Computed values

Crystal & Case & Method & Shortest adsorbate-to-substrate N–Ru bond distance [angstrom] & N-N bond length of the adsorbed species [angstrom] \\
\hline
N$_2$ adsorbed on the Ru(0001) surface with 1.9 preadsorbed Cp ligands per nm² & surface cell area 1.59 nm² & rev-vdW-DF2 & 1.93 & 1.13 \\